{"formula": "Cu₂CrS₄", "case": "V_Cu× defect in a sheet, 28-atom cell", "xc": "vdW-DF2", "electron affinity [eV]": 5.73}
{"formula": "TiFeTe", "sg": "F4̄3m, #216", "xc": "DFT-LDA", "computed widest gap near the Fermi level [eV]": 0.936, "computed gap between filled and empty levels [eV]": 0.936}
{"formula": "Ni3Sn-type Ti₃In", "xc": "DFT (r2SCAN)", "volume [Å³/atom]": 18.0}
{"formula": "TaNb2Ge6", "sg": "C222", "case": "Sn substituting for Ta, 1 in 4", "xc": "optPBE-vdW", "remark": "doubtful: it includes the strain energy of another functional's geometry", "substitution energy [eV]": 3.51}
{"formula": "Sc₆Ni₃PtCu₆", "sg": "P6̄, #174", "xc": "DFT (PBEsol)", "density of states within about 0.4 eV of the Fermi level [states/eV per atom]": 0.708, "energy of mixing from Sc3Ni2Cu3 and Sc3Pt2Cu3 in the P-62m structure [meV/atom]": 4.758}
{"formula": "Au₄Ag₅In", "sg": "C2/m, #12", "xc": "r²SCAN+D3(BJ)-ATM", "energy of formation [eV/atom]": -0.10}
{"formula": "MgBeZn₂Te₄", "sg": "P3m1, #156", "case": "(112̄0) surface, 6.4 Å film", "xc": "hybrid DFT (HSE06)", "electron affinity [eV]": 3.24}
{"formula": "Co₅Al", "sg": "P6̄2m, #189", "case": "(101̄0) surface, 11.2 Å film", "xc": "DFT (PBEsol)", "net moment [μB/atom]": 1.22}
{"formula": "CaCr₂O₆", "sg": "C2/m, #12", "case": "Y_Ca defect, 1 in 4", "xc": "hybrid DFT (HSE06)", "computed widest gap near the Fermi level [eV]": 1.070, "computed gap between filled and empty levels [eV]": 0.000, "net spin moment of the cell [μB]": 9, "largest spin moment on one atom [μB]": 1.596}
{"formula": "Ge₄Si₉C", "sg": "Cm, #8", "xc": "DFT-LDA", "remark": "doubtful: it includes the strain energy of another functional's geometry", "energy of formation [eV/atom]": 0.11}
{"formula": "TiNiGe", "sg": "P4/nmm, #129", "case": "Hf_Ti defect, 1 in 8", "xc": "DFT (PBEsol)", "density of states within about 0.4 eV of the Fermi level [states/eV per atom]": 0.569}
{"formula": "calcium metagermanate wollastonite", "case": "Cu_Ge defect (site 2 of 3), 1 in 6", "xc": "MACE-MPA-0 (machine-learned potential)", "substitution energy [eV]": 5.82}
{"formula": "RuFeIr₄", "sg": "Pmmm, #47", "case": "(1 1 0) surface, 4.4 Å film", "xc": "DFT (r2SCAN)", "remark": "doubtful: the cells may be in different spin or electronic states, so their differences needn't come from the stated change", "net moment [μB/atom]": 0.48}
{"formula": "ZrGe₃O₈", "sg": "P2, #3", "xc": "SCAN", "mean electron mass [m_e]": 0.38}
{"formula": "EuCrO₄", "sg": "I4₁/amd, #141", "xc": "PBEsol+SOC", "largest spin moment on one atom [μB]": 6.250, "largest orbital moment on one atom, in size [μB]": 0.682}
{"formula": "Sc2Cu2Sn", "sg": "P4/mbm", "case": "(101) surface, 4.7 Å film", "xc": "hybrid DFT (HSE06)", "density of states within about 0.2 eV of the Fermi level [states/eV per atom]": 0.621}
{"formula": "VNbO₄", "sg": "C2/m, #12", "xc": "MVS", "largest spin moment on one atom [μB]": 1.731}
{"formula": "GaSe₂", "sg": "P1̄, #2", "case": "free-standing 2D crystal, 2 layers", "xc": "rVV10", "mean electron mass [m_e]": 0.30}
{"formula": "Hf4AlP", "sg": "I422", "case": "(100) surface, 13.1 Å film", "xc": "HISS", "density of states within about 0.2 eV of the Fermi level [states/eV per atom]": 0.362}
{"formula": "Sc₂FePt", "sg": "Fm3̄m, #225", "xc": "hybrid DFT (HSE06)", "remark": "doubtful: a missing or small moment may come from starting with too little spin, or none", "density of states within about 0.4 eV of the Fermi level [states/eV per atom]": 0.260}
{"formula": "Cs₂RbAlCl₆", "sg": "Fm3̄m, #225", "xc": "DD-r²SCANH", "computed widest gap near the Fermi level [eV]": 8.201, "computed gap between filled and empty levels [eV]": 8.201}
{"formula": "TiV₃O₈", "sg": "Immm, #71", "xc": "SevenNet-l3i5 (machine-learned potential)", "energy of mixing from VO2 and TiO2 in the Pnnm structure [meV/atom]": 2.392}
{"formula": "TaSn₂", "sg": "P6₂22, #180", "case": "(0001) surface, 9.8 Å film", "xc": "MACE-MPA-0 (machine-learned potential)", "surface energy [J/m2]": 0.93}
{"formula": "Hf₂ZrAgN", "sg": "P4/mmm, #123", "xc": "vdW-DF2", "density of states within about 0.4 eV of the Fermi level [states/eV per atom]": 0.592}